[SCAN] tetragonal ZnAgAsO₄ in I4̄, #82 (remark: doubtful: it includes the strain energy of another functional's geometry): enthalpy of formation = -1.23 eV/atom